{"formula": "monoclinic WSi2O6", "sg": "C2/c", "xc": "Boltzmann equation in r2SCAN+U", "remark": "without scattering by spins", "ratio of maximum to minimum directional lattice thermal conductivity at 300 K from the Boltzmann transport equation with r2SCAN+U": 1.83, "lattice thermal conductivity along the least conductive direction at 300 K (BTE, r2SCAN+U) [W/(m K)]": 4.22, "average lattice thermal conductivity at 300 K (r2SCAN+U) [W/(m K)]": 5.70}